First-principles data

Hg2AgBS4 [I-42m]; DFT-r2SCAN; calculated direct gap E_g^dir: 1.04 eV